Calculated properties

[r²SCAN+rVV10] a free-standing (100) film of 3 cation layers cut from tetragonal (P42/nmc) HfO2, indexed on a 3.6 × 3.6 × 5.2 Å cell, bare (remark: not checked against measurements; the film left that phase as it relaxed, and what it became depends on the search): ⟨q_Bader⟩ of cations in cation layer 1 (numbered from the higher-E_vac side) = 2.58 e, ⟨q_Bader⟩ of cations in cation layer 2 (numbered from the higher-E_vac side) = 2.60 e, ⟨q_Bader⟩ of cations in cation layer 3 (numbered from the higher-E_vac side) = 2.57 e